| Compound | Symmetry | Case | Method | Surface energy γ [J/m²] |
|---|---|---|---|---|
| TlAg31S16 | Imm2 | (001) surface, another cut | r²SCAN | 0.31 |